Compound  Space group  System  Method  Remark  Result
cubic Ir  Fm$\bar{3}$m, no. 225  La replacing Ir at the coherent twin interface with (111) twin plane  r2SCAN meta-GGA  this method missed its lab check; the reference site may not be converged  Δγ per 1% of sites (dilute random solution estimate) -9.8 mJ/m²
monoclinic HfO2  P21/c  interstitial Ag, net spin 1 μB at charge 0 and 0 μB at charge -1  DD-r2SCAN  one charge is never the lowest (negative U)  mass-weighted displacement ΔQ between charge states 0 and -1 5.91 amu^½ Å; peak atomic displacement for the 0/-1 charge-state pair 0.63 Å
elementary step cyclo[CH(SiH$_3$)CHCHCHCH]* → cyclo[CH(SiH$_2$)CHCHCHCH]* + H* over Si-terminated PtSi(011) (lattice parameters b < a < c)  -  -  harmonic transition-state theory on r2SCAN+rVV10//rev-vdW-DF2  the same calculation in rev-vdW-DF2 missed its lab check on barriers; DFT didn't follow the whole path  log10 k$_{fwd}$ (s⁻¹) at 200 °C 7.0; log10 k$_{fwd}$ (s⁻¹) at 300 °C 7.8; log10 k$_{fwd}$ (s⁻¹) at 400 °C 8.4; log10 of the reverse rate coefficient in s⁻¹ per surface site at 300 °C, for unit coverages of the reacting species -0.6; log10 of the reactive sticking probability at 300 °C 0.0
InGaZnO$_4$ with an amorphous structure  -  O atom (of a hydroxyl; neighbours Zn at 2.02 Å (which has 3 O), Zn at 2.14 Å (5 O), In at 2.37 Å (6 O); H at 0.966 Å; 0.97 Å from the defect) at interstitial H (charge -1; as a hydroxyl; nearest metals Zn at 2.5 Å, Ga at 2.7 Å, Zn at 2.7 Å, In at 2.8 Å and Zn at 2.8 Å)  HSE06 on r2SCAN geometries  such values missed their lab check; a learned potential made the glass; metals trap two of the electrons, and in HSE06 such forms are almost never as stable as charge +1; includes a lasting rearrangement of the glass  ¹⁷O quadrupolar coupling constant C_Q -6.92 MHz; EFG tensor asymmetry 0.26
hydrogenated amorphous carbon (a-C:H, 36 at.% H, C$_{96}$H$_{54}$ cell)  -  one He atom  rev-vdW-DF2 on r2SCAN+rVV10 geometries  not checked against measurements; the glass is a bond-switching model  incorporation energy at the lowest-energy site (relative to the isolated gas species, negative if bound, median of 5 supercells) -0.06 eV
methyl-terminated amorphous SiO$_2$ with residual OH (2.8 Si-CH$_3$ and 1.4 OH per nm²), a model of SiOCH  -  reaction O-H* + AlEt3 → O-AlEt2* + C2H6 (AlEt3 = triethylaluminium), in-plane cell area 1.45 nm², pressure of the gas 10 Pa  transition-state theory on rev-vdW-DF2//r2SCAN+rVV10  this method missed its lab check on sticking probabilities; one patch of a glass that a learned potential made; the slab may have a lower form  Arrhenius activation energy for reaction from the adsorbed state (250 °C) 0.20 eV; log10 of the surface reaction rate constant relative to the adsorbed state, k in s⁻¹, T = 250 °C 11.3; log10 of the reverse rate constant in s⁻¹ at 250 °C -3.7; log10 of the fraction of impinging molecules that react at 250 °C -0.2
ScAl7N8  Cm  interstitial Fe, an ordered alloy, in the growth that favours it most, with chemical potentials relative to the elements of 0 eV for Fe  r2SCAN with HSE06 band edges  a lower state may be missing; not checked against measurements  E$_f$(q = +2, E$_F$ = E$_{VBM}$) -0.70 eV; E$_f$(q = +1, E$_F$ = E$_{VBM}$) 1.94 eV; E$_f$(q = 0, E$_F$ = E$_{VBM}$) 5.89 eV; E$_f$(q = -1, E$_F$ = E$_{VBM}$) 10.72 eV; E$_f$(q = -2, E$_F$ = E$_{VBM}$) 16.19 eV; E$_f$(q = -3, E$_F$ = E$_{VBM}$) 22.35 eV
gaseous Ti(SH)2  -  name: bis(sulfanyl)titanium  r2SCAN-D4//ωB97X-D3(BJ)  not checked against measurements  ionization energy without geometry relaxation 7.58 eV; adiabatic ionization energy (AIE) 7.37 eV; electron affinity at the fixed neutral geometry 1.03 eV
clean Mo(110)  -  reaction Hf(NMe2)4 → C8H23HfN4* + H* (by C-H scission; Hf(NMe2)4 = tetrakis(dimethylamido)hafnium) at a full inhibitor layer of acetylacetone (enol) (bound by Hacac → C5H7O2* + ½ H2; 3.3 per nm²), less one molecule per cell,, in-plane cell area 1.54 nm², pressure of the gas 10 Pa  transition-state theory on rev-vdW-DF2//r2SCAN+rVV10  not checked against measurements; from a constrained structure, not a true saddle; with estimated vibrations  Arrhenius activation energy for reaction from the adsorbed state (250 °C) 0.66 eV; log10 of the surface reaction rate constant relative to the adsorbed state, k in s⁻¹, T = 250 °C 2.7; log10 of the reverse rate constant in s⁻¹ at 250 °C 5.7; log10 of the fraction of impinging molecules that react at 250 °C -11.1
gas-phase dissociation tBuCHO⁺ → tBu + HCO⁺  -  parent molecule: 2,2-dimethylpropanal  ωB97M-V//ωB97X-D3(BJ)  not checked against measurements  E$_{diss}$ at 0 K 2.24 eV
a-InGaZnO (In:Ga:Zn = 4:2:3)  -  O atom (of a hydroxyl; neighbours Ga at 1.96 Å (which has 3 O), Zn at 1.99 Å (4 O), In at 2.30 Å (5 O); H at 1.035 Å; 1.04 Å from the defect) at an O vacancy holding two H (charge +2; as one H on metal and a hydroxyl; the missing O was bonded to 2 In and 2 Ga; nearest metals Ga at 1.8 Å, Ga at 2.2 Å, In at 2.4 Å, In at 2.5 Å and Zn at 3.5 Å)  r2SCAN meta-GGA  not checked against measurements; a learned potential made the glass; without the cell's charged background, about 0.2 eV higher per unit of positive charge; with the core hole its sign may differ  initial-state O 1s binding energy relative to the average for oxygen in the defect-free film 1.39 eV; initial-state contribution to the O 1s binding energy shift, referenced to the same atom with no defect present 1.80 eV
reaction Mo((CH3)3CN)(NH3)* → Mo((CH3)3CN)* + NH3* on Mo/N-terminated β-Mo2N(001)  -  -  harmonic transition-state theory on rev-vdW-DF2  this method missed its lab check on barriers  log10 k$_{fwd}$ (s⁻¹) at 200 °C 6.0; log10 k$_{fwd}$ (s⁻¹) at 300 °C 7.3; log10 k$_{fwd}$ (s⁻¹) at 400 °C 8.2
La3Nb2N6  I4/mmm  r2SCAN structure  HSE06 hybrid DFT  -  average Fermi velocity 7.86 ×10⁵ m/s
polar o-Hf$_{0.5}$Zr$_{0.5}$O$_2$ with 6.25% of the cations replaced by Sc and 1.56% of the O sites left vacant as compensation  -  (001) film, -1% biaxial strain, one Hf$_{15}$Zr$_{15}$Sc$_2$O$_{63}$ SQS, lowest-barrier unconstrained switching path found, 32 f.u.  r2SCAN+rVV10  not checked against measurements; the path passes a structure below both polar states  energy barrier to polarisation reversal, ΔE$_b$ 31.4 meV per formula unit
NiCl2(10-14)  -  reaction Ni* + 2 Cl* + TMEDA(g) → Ni vacancy + NiCl2(TMEDA)(g) (TMEDA = tetramethylethylenediamine) at a top Ni atom (originally bonded to 5 Cl), 1.44 nm² cell  HSE06-D3(BJ)//r2SCAN+rVV10  not checked against measurements  energy of the overall reaction per atom removed 0.93 eV
clean Si(100)-p(2×2) with buckled dimers  -  Cl atom (bonded to Si of the surface) of reacted SiCl2 (split into ClSi (on Si) and Cl (on Si)), areal coverage of 0.85 per square nanometer  r2SCAN on r2SCAN+rVV10 geometries  other products may be lower  ground-state q$_{Bader}$(Cl) -0.76 e; QTAIM charge of Cl in the presence of the core hole, including the hole's charge -0.03 e; ΔN$_{Bader}$ of the adsorbate (core-hole state minus ground state, overestimates charge transfer) 0.21
gas-phase dissociative ionization e⁻ + GeH2(iBu) → GeH2 + iBu⁺ (rearranged) + 2 e⁻  -  -  ωB97M-V//ωB97X-D3(BJ)  not checked against measurements  0 K thermochemical limit for the reaction 8.35 eV
gas-phase dissociative ionization e⁻ + La(iPrCp) → La⁺ + iPrCp + 2 e⁻  -  -  ωB97M-V//ωB97X-D3(BJ)  not checked against measurements; a ground state's spin is unsure; spin-contaminated; an atom's spin-orbit lowering may be too small  0 K thermochemical limit for the reaction 9.52 eV
Y-O bond breaking by OH⁻(aq) in Y$_2$O$_3$ modeled as an Y(OH)F(H$_2$O)-OY(OH)$_2$(H$_2$O) cluster  -  with 3 extra water molecules treated explicitly, 1 mol L⁻¹ etchant, via hydrolysis  ωB97M-V/SMD//B3LYP-D4  this method missed its lab check; the change with temperature is unreliable; the metal has fewer neighbors than in many solids, so may react far more easily than its film; the metal may hold too few waters; ωB97M-V's barriers on metals are below measured ones; forms with a further bridge, which can be much lower, were left out  overall free-energy barrier ΔG‡ (80 °C, largest climb from the reactants or any earlier minimum) 43.1 kJ mol⁻¹; log10 of the Eyring rate constant per bond (s⁻¹) at 80 °C and 1 M etchant 6.5
wurtzite GaN with Y on 4.17% of the cation sites  -  stress-free, one quasi-random Ga46Y2N48 cell  HSE06 hybrid DFT  this method missed its lab check  computed band-gap energy (counting any defect levels) 3.22 eV
clean Ru(0001)  -  trimethylamine adsorbed, supercell area of 1.01 nm²  transition-state theory on optB88-vdW//r2SCAN+rVV10  not checked against measurements  activation energy of non-dissociative desorption at 250 °C (Arrhenius) 1.23 eV; lg(k$_{des}$/s⁻¹), molecular desorption, T = 150 °C 2.3; lg(k$_{des}$/s⁻¹), molecular desorption, T = 250 °C 5.1; lg(k$_{des}$/s⁻¹), molecular desorption, T = 350 °C 7.0; lg(k$_{des}$/s⁻¹), molecular desorption, T = 450 °C 8.4
Hf(NEtMe)4 adsorbed on bare NiSi(010), in the setting Pnma, whose b is the shortest axis  -  coverage 0.44 per nm², intact  r2SCAN+rVV10  the thin slab distorts; the surface is metastable, as it has a lower form  adsorbate charge state from Bader charge analysis (net charge, electron gain negative) -0.29 e; Φ(with adsorbate) − Φ(without adsorbate) -1.38 eV
the gas-phase dissociative electron attachment e⁻ + TaF4(OiPr) → TaF3(OiPr)⁻ + F  -  -  r2SCAN-D4//ωB97X-D3(BJ)  not checked against measurements  0 K thermochemical limit for the reaction 4.94 eV
2H-MoSe$_2$  -  $\mathrm{Hf_{Mo}}$ defect  HSE06 hybrid DFT  -  lowest charge state that is stable -2 e
NiCp adsorbed on Ni(111)  -  -  rev-vdW-DF2  -  sum of net atomic Bader charges over the adsorbate 0.16 e; adsorption-induced work function shift Δφ for a surface area of 0.85 nm² per adsorbate -0.77 eV; top harmonic vibrational frequency of the adsorbed species 3158 1/cm
Si-terminated fluorite CoSi2(100) with one adsorbed F atom per cell  -  113 Å² surface cell  r2SCAN meta-GGA  the bare face reconstructs in this cell  mean Si-F bond length between added atoms and substrate 1.62 Å
an antiparallel bilayer of GaSe with its upper layer shifted 5/12 of the cell's long diagonal from AbbA AccA stacking  -  sites lettered from the bottom, anions in capitals, AbbA BaaB is at 1/3  r2SCAN+rVV10  not checked against measurements  energy relative to AbbA BaaB stacking 7.71 meV per unit cell; van der Waals gap (distance between facing atomic planes) 3.380 Å
6.25 cat.% La + 3.12 cat.% Ti co-doped tetragonal ZrO$_2$ (P42/nmc) with compensating O vacancies on 1.56% of O sites  -  fully relaxed, single Zr$_{29}$La$_2$TiO$_{63}$ SQS  DFT (PBEsol)  the same calculation in r2SCAN+rVV10 missed its lab check  ε$_r$^S (static, mean) 44.6; ε$_{min}$^S (static, smallest principal value) 24.8; intermediate principal static κ at fixed strain 48.7; highest principal static relative permittivity at constant strain 60.4
F at the Rh/β-Si$_3$N$_4$ coincidence phase boundary, (111) plane of Rh against (0001) plane of β-Si$_3$N$_4$  -  solute occupying the most open Rh site, one per 1.56 nm², surface cells matched 25:3, rotated by 30°, Si$_3$N$_4$ strained 2% and 2%  r2SCAN meta-GGA  not checked against measurements; an idealized interface, with no sites tried inside the Si3N4; the solute relaxes over 1 Å off that site  solute segregation energy, referenced to a substitutional site in bulk Rh (negative values favour segregation) -1.98 eV
an O vacancy near the interface of orthorhombic Hf0.5Zr0.5O2(100) on amorphous SiO2  -  2.1 Å into the amorphous SiO2 from interface 2, at a site bonded to 2 Si  r2SCAN meta-GGA  one site in one model; shallow levels aren't counted  stable charge state with the Fermi level at the VBM of orthorhombic Hf$_{0.5}$Zr$_{0.5}$O$_2$ 2 e; stable charge state with the Fermi level at the CBM of orthorhombic Hf$_{0.5}$Zr$_{0.5}$O$_2$ 0.00 e
MoSi2  I4/mmm  free-standing 0.68 nm thick (110) film, 3 atomic layers, with 5.6 N atoms/nm² adsorbed in an ordered layer on the top face  RPBE on rescaled r2SCAN geometries  -  Fermi-level DOS normalized per conductor atom 0.375 states/(eV atom)
a-InGaZnO (In:Ga:Zn = 1:3:2)  -  O atom (bonded to 2 In, 1 Ga and 1 Zn; 3.23 Å from the defect) at an O vacancy holding two H (charge +2; as one H on metal and a hydroxyl; the missing O was bonded to 2 In, 1 Ga and 1 Zn; nearest metals Ga at 1.7 Å, In at 2.2 Å, Zn at 2.6 Å, In at 2.7 Å and Ga at 3.7 Å)  r2SCAN meta-GGA  such values missed their lab check; a learned potential made the glass  ¹⁷O quadrupolar coupling constant C_Q -2.75 MHz; EFG tensor asymmetry 0.14